Calculated properties

Task: estimate the DFT (r2SCAN) result for Al₂Hf₅N₃ [R-3m] (substrate: GaN(0001)).
Answer: misfit strain for the best simple lattice match to GaN(0001) 0.2 %, epitaxial strain on GaN(0001) at the optimal symmetry-conserving lattice match 0.2 %, ε_misfit for the best simple lattice match to GaN(0001) without symmetry breaking 0.2 % and minimum coincidence cell area A_min on GaN(0001) for misfit up to 2% 9 Å²